Calculated properties

## α-cristobalite SiO₂(101) with a single-silanol density of 4.9 nm⁻², band of the symmetric N-C stretch of CH3 bonded to N (2 modes per cell) at the reacting site after the step O-H* + HfCp(NMe2)3 → O-Hf(C5H5)(NMe2)2* + HNMe2, in-plane cell area of 1.6 nm²
r2SCAN+rVV10 results
remark: such values missed their lab check in r2SCAN+rVV10; the product may have lower forms
ω_harm (intensity-weighted mean): 947 cm^-1
vibrational wavenumber in the harmonic approximation with hydrogen exchanged for deuterium: 834 cm^-1